First-principles data

[r2SCAN+rVV10] orthorhombic Rh2Nb3As2 (space group Pmc2_1, orthorhombic): volume per atom = 15.7 Å³ per atom
[UppASD on a fit to orders in HSE06] SrLaFeWO6 (space group P21/m), couplings: orders-hse06, transition: Néel, kelvin: 300: Néel point adopted for the spin-dynamics calculation = 269 K